First-principles data

compound  symmetry  case  theory  remark  result
MoReS2Se2  No. 1  neutral molybdenum interstitial, 24-atom cell  PBE+D3(BJ)  doubtful: the cells may differ in a second way, such as a distortion that only some of them made, so their differences needn't come from the stated change  maximum change in position of a host atom 1.081 Å
hexagonal GaTe  P63/mmc  sheet, 3 layers  DFT-r2SCAN  -  conduction band minimum below the vacuum level 4.00 eV
calcite-type MgCO3  -  neutral carbon monovacancy, 40-atom cell, from the pure elements  PET-OMat-S (machine-learned potential)  -  formation energy 9.74 eV
WSTe  -  sheet  DFT-PBEsol  doubtful  conduction band minimum below the vacuum level 4.53 eV